GaAl3Sb4 (P-43m) by r2SCAN+rVV10 → bulk modulus 57 GPa
Sc3Rh2Ga9 (Immm) by r2SCAN → bulk modulus 116 GPa
Sr3Sc2O6 (I4/mmm) by r2SCAN → bulk modulus 113 GPa
Ba$_2$IrAu intermetallic (P-3m1) by r2SCAN → bulk modulus 51 GPa
O1 Se1 Ti1 (P2$_1$3) by r2SCAN → bulk modulus 141 GPa
Y$_6$Tl$_2$C (yttrium thallium carbide) (Fm-3m) by r2SCAN → bulk modulus 60 GPa
Cu2ZnSiTe2Se2 (C2) by r2SCAN → bulk modulus 63 GPa
La5SbTe4 (I4/m) by r2SCAN+rVV10 → bulk modulus 60 GPa
GaTaO$_4$ (gallium tantalum oxide) (C2/m) by r2SCAN → bulk modulus 198 GPa
Ba5 Br4 Ge1 (I4/m) by r2SCAN → bulk modulus 26 GPa
Co1 Li1 O4 Sb1 (Imma) by r2SCAN+U+rVV10 → bulk modulus 111 GPa
CaZn3O4 (Cm) by r2SCAN → bulk modulus 123 GPa
Zr$_2$Cu$_7$ intermetallic (C2/m) by r2SCAN → bulk modulus 152 GPa
AgCdGaTe$_3$ (silver cadmium gallium telluride) (Cc) by r2SCAN+rVV10 → bulk modulus 46 GPa
CdBe$_2$Se$_3$ (cadmium beryllium selenide) (Cmc2$_1$) by r2SCAN+rVV10 → bulk modulus 71 GPa
Sr$_4$SnO$_6$ (strontium tin oxide) (R-3c) by r2SCAN → bulk modulus 98 GPa
H1 Mn3 O6 (Pnma) by r2SCAN → bulk modulus 135 GPa
PbSe$_2$ (lead selenide) (Fd-3m) by r2SCAN → bulk modulus 25 GPa
K$_3$Tl$_3$Bi$_2$ intermetallic (Cmcm) by r2SCAN → bulk modulus 15 GPa
BiScSe$_3$ (bismuth scandium selenide) (Pnma) by r2SCAN+rVV10 → bulk modulus 40 GPa
InAl3P4 (P-43m) by r2SCAN → bulk modulus 85 GPa
TlNi$_3$O$_6$ (thallium nickel oxide) (C2/m) by r2SCAN → bulk modulus 117 GPa
Ag2 C1 O3 (P2$_1$/m) by r2SCAN+rVV10 → bulk modulus 75 GPa
wittichenite (BiCu$_3$S$_3$) by r2SCAN+rVV10 → bulk modulus 47 GPa